First-principles data

## K3CuO2 (P41212, No. 92)
r²SCAN shifted to the HSE06 gap results
refractive index at 589 nm (E ⊥ c): 1.81
RI at 589 nm (along c): 1.78

## C9H10AsNO4 (P-1, No. 2)
r²SCAN+rVV10 shifted to the HSE06 gap results
refractive index n for 589 nm light polarised at 38° to the c axis: 1.56
refractive index for 589 nm light polarised at an angle of 51° to the a-axis: 1.88
refractive index for 589 nm light polarised at an angle of 45° to the a-axis: 2.12

## MgAuF6 (R-3, No. 148)
r²SCAN shifted to the HSE06 gap results
refractive index at 589 nm (E ⊥ c): 1.79
RI at 589 nm (along c): 1.84

## AgGa4Te7 (Pmn21, No. 31)
r²SCAN+rVV10 shifted to the HSE06 gap results
refractive index along the a axis at 589 nm: 2.59
b-axis refractive index at 589 nm: 3.38
RI at 589 nm (along c): 3.47